When the mean spectrum of 8 random O atoms in reduced-density amorphous InGaZnO₄ (ρ = 5.24 g cm⁻³) (pristine, quenched model 2, 1 eV broadening, energies calibrated against the measured ZnO peak) is calculated with LAK with a full core hole on r²SCAN geometries (remark: such values missed their lab check; a learned potential made the glass), the onset of the O K-edge absorption (where the cross-section reaches 0.25 Mb) is 532.17 eV, the centroid of the O K-edge absorption (over 528 to 548 eV) is 538.49 eV and the peak energy of the O K-edge absorption (the only peak) is 534.7 eV.
When (La, Ta)-codoped t-ZrO₂ (P42/nmc) with dopants on 3.12% and 3.12% of cation sites, respectively (relaxed lattice parameters and positions (zero stress), one Zr₃₀LaTaO₆₄ SQS, no configurational averaging) is calculated with LDA (remark: not checked against measurements), the mean optical permittivity is 5.59.
We ran B2GP-PLYP-D3(BJ)//ωB97X-D3(BJ) on gaseous BCl3(NHMe2) (name: trichloro(dimethylamine)boron) (remark: not checked against measurements; the ion is at best metastable) and found that its anion vertical detachment energy (the anion is in loosely held pieces) is 1.93 eV.
When a surface Ni atom (bonded to 6 Al and 3 Ni, and to N of the adsorbate; level with the adsorbate-free surface's top heavy atom) beside intact adsorbed benzotriazole on bare NiAl (110) substrate (surface coverage 1.08 nm⁻²) is calculated with RPBE ΔSCF on r²SCAN+rVV10 geometries (remark: its lab check passed, but had no case like this), the core-level Ni 2p3/2 binding energy (from the Fermi level, calibrated to one measured line) is 852.83 eV and the core-level Ni 2p3/2 binding-energy shift (relative to the substrate's own line) is -0.04 eV.
We ran r²SCAN ΔSCF on an In atom (neighbours O at 2.07, 2.09, 2.12, 2.15, 2.33 and 2.39 Å; nearest metal In at 3.33 Å; 2.85 Å from the defect) at interstitial H (charge +1; as a hydroxyl; nearest metals In at 2.6 Å, In at 2.8 Å, In at 2.8 Å, In at 3.0 Å and Ga at 3.1 Å) in a-In–Ga–Zn–O with cation ratio In:Ga:Zn = 2:1:1 (remark: not checked against measurements; a learned potential made the glass; without the cell's charged background, about 0.2 eV higher per unit of positive charge) and found that its core-level In 3d binding-energy shift (relative to its element's mean in the defect-free film) is -0.11 eV.
We ran rev-vdW-DF2//r²SCAN+rVV10 on BEt3 adsorbed on α-cristobalite SiO2(101) with 4.9 single silanols per nm² (undissociated, 0.61 molecules/nm²) (remark: the same calculation in r2SCAN+rVV10 missed its lab check) and found that its adsorption energy (negative if bound) is -0.46 eV.
When CH₂CHCHCH₂* → CH₂CHCCH₂* + H* on Ir(211) is calculated with r²SCAN+rVV10//rev-vdW-DF2 (remark: the same calculation in rev-vdW-DF2 missed its lab check), the activation barrier from the adsorbed reactant is 0.78 eV and the energy of the transition state relative to the gas-phase reactant is -3.02 eV.
When C in an interstitial position (Cᵢ) in GeSi₃ (P4̄m2, no. 115) (alloy with ordered site occupancies) is calculated with DD-RSH-CAM (remark: a lower state may be missing; this method missed its lab check), the transition level above valence band (+1/0) is 0.18 eV and the transition level below conduction band (+1/0) is 0.71 eV.
We ran rev-vdW-DF2 with spin-orbit coupling on a 4-layer stack of H-MoTe2 in AbA BcB CaC AbA stacking (sites lettered from the bottom, anions in capitals) (remark: not checked against measurements) and found that its mean electrostatic potential at layer 2's atoms minus layer 1's (from the bottom) is -49.5 mV, its mean electrostatic potential at layer 3's atoms minus layer 2's (from the bottom) is -59.6 mV and its mean electrostatic potential at layer 4's atoms minus layer 3's (from the bottom) is -65.7 mV.
When the reaction Si-N + NH3 → Si-NH2 + H-N of one molecule with one Si-N bond in Si₃N₄ in the amorphous state (mean from a sample of 3 typical bonds) is calculated with rev-vdW-DF2 on r²SCAN+rVV10 geometries (remark: barely checked against measurements; a learned potential made the glass; probably about 0.2 eV too low, to judge by coupled cluster on molecules; many such bonds gave no path; at some sites the attacked bond doesn't fully break; at some sites a higher saddle may lie on the way; at some sites it includes the molecule's move from another atom, where it may react more easily; at some sites the molecule is no longer intact at the start), the activation barrier (from the molecule's lowest state beside the bond) is 1.03 eV.
We ran r2SCAN on an In atom (bonded to 5 O; 3.94 Å from the defect) at an O vacancy (charge 0; the missing O was bonded to 3 In and 1 Ga; nearest metals Ga at 1.6 Å, In at 1.9 Å, In at 2.4 Å, In at 2.5 Å and In at 3.7 Å) in amorphous InGaO_x (In/Ga = 3/1) (remark: such values missed their lab check, which had only other elements; a learned potential made the glass) and found that its quadrupole coupling C_Q of ¹¹⁵In is 342 MHz and its field-gradient asymmetry η is 0.48.
We ran r²SCAN + transition-state theory with r²SCAN vibrations on the Al vacancy on Al-terminated D019 Al3Y(10-11) (ideal surface with the energetically preferred termination) (remark: this method missed its lab check on pure metals' adatoms; uses lower magnetic states in which it wasn't relaxed; this ideal face wouldn't be stable in equilibrium) and found that its log10 of the defect's own diffusion coefficient in cm²/s at 300 °C (along [010]) is -14.4, its log10 of the surface mass-transport diffusivity δD in cm³/s at 100 °C (along [010], stoichiometric crystal) is -32.4, its log10 of the surface mass-transport diffusivity δD in cm³/s at 300 °C (along [010], stoichiometric crystal) is -23.9 and its log10 of the surface mass-transport diffusivity δD in cm³/s at 400 °C (along [010], stoichiometric crystal) is -21.5.